[DFT (LDA)] FeNbAs in F-43m, no. 216: atomic volume = 14.6 Å³ per atom